Computed values

Q: What does hybrid DFT (HSE06) give for the (10-11) surface of hexagonal Gd2O2S in P-3m1 (11.8 Å film)?
A: The maximum spin magnetic moment on a single atom is 6.933 μ_B.

Q: What does r²SCAN+SOC give for a Ge-for-Pd substitution in orthorhombic Pd$_2$B in No. 58 (1 out of 16)?
A: The average DOS within approximately ±0.4 eV of the Fermi level is 0.246 states/eV per atom.